Simulation summary

## amorphous Si$_{3}$N$_{4}$ film surface with NH$_{2}$ and NH site densities of 4.3 and 4.3 nm⁻², respectively, reaction N-H* + MoCp2H2 → N-MoH(C5H5)2* + H2 (MoCp2H2 = bis(cyclopentadienyl)dihydridomolybdenum) at a full inhibitor layer of acetic acid (bound by AcOH + NH2* → C2H3O2* + NH3; 4.3 per nm²), 1.16 nm² surface unit cell
r2SCAN+rVV10 results
remark: a spectator ligand has slipped on or left its metal; an unconfirmed saddle; one patch of a glass that a learned potential made; the slab has a lower form
reacting H–H distance in the transition state: 1.01 Å
length of the reacting Mo–N bond in the transition-state structure: 2.21 Å
length of the reacting N–H bond in the transition-state structure: 1.34 Å
length of the reacting Mo–H bond in the transition-state structure: 1.82 Å